## Br/Ag(100) with 3.0 Br atoms nm⁻² adsorbed on the originally clean surface, in-plane supercell area: 1.33 nm2
r2SCAN+rVV10 results
mean Bader charge before the modification (surface Ag bonded to 1 Br of the added atoms): -0.02 e
mean Bader charge after the modification (surface Ag bonded to 1 Br of the added atoms): 0.10 e
mean length of the intact back bonds to Ag before the modification (surface Ag bonded to 1 Br of the added atoms): 2.870 Å
mean length of the intact back bonds to Ag after the modification (surface Ag bonded to 1 Br of the added atoms): 2.875 Å

## Σ41 (540)[001] symmetric tilt grain boundary in CsCl-type RuAl
RPBE results
remark: not checked against measurements; a lower structure may exist; may depend on the cell's size
work of separation: 3.13 J/m²

## a-Ta<sub>2</sub>O<sub>5</sub> with an OH site density of 4.7 sites/nm², reaction O-H* + MoO2(acac)2 → O-MoO(OH)(acac)2* (MoO2(acac)2 = bis(acetylacetonato)dioxomolybdenum), 1.27 nm² periodic slab model
ωB97M-V//r2SCAN+rVV10 results
remark: not checked against measurements; one patch of a glass that a learned potential made; the slab has a lower form
reaction energy (from the separated reactants to the adsorbed products): -0.78 eV

## Ta(NH)Cl<sub>2</sub>(ads) on nitrogen-terminated ε-TaN(10-11)
rev-vdW-DF2 results
remark: some starts fell apart, so it may be short-lived
net Bader charge on the adsorbate: -0.60 e
work function change on adsorption (one adsorbate per 1.12 nm²): -0.09 eV
highest harmonic wavenumber of the adsorbate: 3295 cm-1

## the reaction Mo(CH2CHCHCH2)3(g) + 12 H2O(g) → Mo(s) + 12 CO(g) + 21 H2(g)
RPBE//rev-vdW-DF2 results
remark: this method missed its lab check, putting depositions too far uphill
electronic reaction energy: 16.74 eV
reaction free energy with each gas at 1 bar (200 °C): -0.33 eV
reaction free energy with each gas at 1 bar (300 °C): -2.96 eV
reaction free energy with each gas at 1 bar (400 °C): -5.64 eV

## 3C-silicon carbide (space group F-43m), lithium-on-carbon substitution (Li<sub>C</sub>)
hybrid DFT (HSE06) results
remark: a charge may not be stable
emission width at 300 K (hole capture at charge +2): 0.42 eV

## surface reaction Ru(CO)<sub>2</sub>_ads → Ru(CO)_ads + CO_ads on Ru(0001) with an O precoverage of 11.8 × 10¹⁴ atoms/cm², periodic surface cell of 1.02 square nanometres
RPBE//rev-vdW-DF2 results
remark: this method puts whole depositions too far uphill
reaction energy (each species adsorbed separately): -0.21 eV

## the reaction TiI4* + AlH2* → AlH2I* + TiI3* on Al-terminated Al3Ti(110)
r2SCAN+rVV10//rev-vdW-DF2 results
remark: this method puts whole depositions too far uphill; may include the slab's own magnetism
reaction energy (each species adsorbed separately): -0.27 eV